First-principles data

orthorhombic Ni7Pd5 (Cmmm), on the lattice of Co5Ni7 by HSE06 (remark: doubtful: the cell isn't fully relaxed) => magnetic moment 0.67 μB/atom
tetragonal Pd2Ni2Fe7Re3 (P4mm) by PBEsol => magnetic moment 1.11 μB/atom
cubic CdNi7 (Fm-3m) by TM (remark: doubtful) => magnetic moment 0.45 μB/atom
orthorhombic Al2CoPd6 (Fmmm) by PBEsol (remark: not the ground state) => magnetic moment 0.24 μB/atom
orthorhombic Co2La2MgLiSi4 (C222) by PBEsol => magnetic moment 0.10 μB/atom
tetragonal dicobalt boride (I4/mcm), spins alternating (001) planes by LDA => magnetic moment 0.00 μB/atom [experimental value: Co2B (I4/mcm): saturation moment per atom 0.507 μB (printed per 3d atom)]
tetragonal Cr2ScGe2 (I4/mmm), -1% biaxial strain in the (001) plane by r2SCAN => magnetic moment 0.00 μB/atom
monoclinic Cr2Cu2Sr2TeS5 (Pm), on the lattice of Ba2Cu2Cr2TeS5 by mBJ => magnetic moment 0.50 μB/atom
tetragonal NbNiGe2 (P4/nmm), spins ferromagnetic by LDA => magnetic moment 0.00 μB/atom
rhombohedral Al4PtCoRh2 (R-3m), +2% biaxial strain in the (0001) plane, other dimensions held by r2SCAN => magnetic moment 0.21 μB/atom
monoclinic Nb2CrHfC4 (C2/m), spins alternating (110) planes by PBEsol => magnetic moment 0.00 μB/atom
triclinic Ta2NiBr12 (P-1) by PBEsol+SOC => magnetic moment 0.13 μB/atom
tetragonal GaIr2Fe4Ge (P-4m2) by vdW-DF-cx => magnetic moment 1.24 μB/atom
Co3PtNi2 (I41/amd) by r²SCAN-L => magnetic moment 1.17 μB/atom
tetragonal MgNi8 (I4/mmm), on the lattice of Ni8Al by HSE06 => magnetic moment 0.61 μB/atom
hexagonal manganese(II) carbodiimide (P63/mmc), on the lattice of CoCN2 by r2SCAN => magnetic moment 1.15 μB/atom
RuCo4Ni5 (P3m1) by r2SCAN => magnetic moment 1.07 μB/atom
hexagonal CuGdO2 (P63/mmc) by r²SCANh => magnetic moment 1.75 μB/atom
tetragonal MnRb2CsO4 (I-4), on the lattice of CsRb2ReO4 by r2SCAN => magnetic moment 0.25 μB/atom
tetragonal Mn2LaGeSi (I4mm), spins alternating (110) planes by mBEEF => magnetic moment 0.00 μB/atom
tetragonal RhCoFe6 (P-4m2) by r2SCAN (remark: doubtful) => magnetic moment 2.36 μB/atom
orthorhombic InNiCoSb (Pmma), -3% biaxial strain in the (100) plane by PBEsol => magnetic moment 0.00 μB/atom
tetragonal MnNi3Sc2Ge4 (P-4m2), on the lattice of Y2Ni3MnGe4 by MS-PBEl (remark: doubtful) => magnetic moment 0.34 μB/atom
BaLaNiRuO6 (I-4) by r2SCAN => magnetic moment 0.50 μB/atom
monoclinic Co6FeHf2 (C2/m), +3% biaxial strain in the (010) plane by PBEsol+SOC => magnetic moment 0.89 μB/atom
TiTa2Fe3 (P4/mmm) by mBEEF (remark: doubtful: a reported test of magnetic order or of stability may not show what is said of it) => magnetic moment 0.36 μB/atom
trigonal IrRuMoO6 (P3m1) by LDA => magnetic moment 0.19 μB/atom
MnFe11Ir4 (Pm-3m), +1.6% biaxial strain in the (001) plane by r2SCAN => magnetic moment 2.45 μB/atom
MnFeCoNi (Pmm2), on the lattice of MnFePtNi by PBEsol => magnetic moment 0.15 μB/atom [experimental value: unstrained MnFeCoNi (fcc, Fm-3m): saturation moment per atom 0.19 μB (as-cast, not at 0 K)]
triclinic PdCoPt6Fe8 (P-1) by HSE06 => magnetic moment 1.95 μB/atom
CrPSiO (Pmc21), spins up-down-up-down by PBEsol => magnetic moment 0.00 μB/atom
orthorhombic IrRuNb2O8 (Imm2), +1.5% biaxial strain in the (001) plane, other dimensions held by TPSS => magnetic moment 0.08 μB/atom